{"compound": "Ga2AlSb3", "space_group": "I-4m2", "system": "uniaxial strain ∥ [100]: +3.6%", "method": "DFT-HSE06", "computed band gap [eV]": 0.80}
{"compound": "Ag2Cu2TiS4", "space_group": "I-42m", "method": "HISS", "computed band gap [eV]": 2.87}
{"compound": "LiCa2AsO", "space_group": "P4/mmm", "method": "DFT-HSE06", "computed band gap [eV]": 1.14}
{"compound": "Ba2N2F", "space_group": "C2/c", "system": "(001)-plane biaxial strain: +2%", "method": "DFT-HSE06", "remark": "doubtful: a missing or small moment may come from starting with too little spin, or none", "computed band gap [eV]": 0.00}
{"compound": "HfTiSe4", "space_group": "P2/m", "method": "HSEsol", "computed band gap [eV]": 0.39}
{"compound": "Cd2Si2AsSb3", "space_group": "C2", "method": "GW (G₀W₀@HSE06)", "computed band gap [eV]": 0.97}
{"compound": "Ru3RhSn8", "space_group": "P422", "system": "(100)-plane biaxial strain: -1%", "method": "DFT-PBEsol", "computed band gap [eV]": 0.00}
{"compound": "LaPd2Si", "space_group": "R-3m", "method": "DFT-HSE06", "computed band gap [eV]": 0.00}